First-principles data

| compound | system | method | remark | ⁶⁷Zn NQCC (C_Q) [MHz] |
|---|---|---|---|---|
| amorphous InGaZnO4 of low density (5.53 g/cm³) | Zn atom (bonded to 4 O; 3.75 Å from the defect) at interstitial H (charge -1; as a hydroxyl; nearest metals Ga at 2.6 Å, Ga at 2.7 Å, Zn at 2.8 Å, In at 2.9 Å and In at 3.0 Å) | LAK on r2SCAN geometries | such values missed their lab check; a learned potential made the glass; metals trap two of the electrons, and in HSE06 such forms are almost never as stable as charge +1; includes a lasting rearrangement of the glass | 46.0 |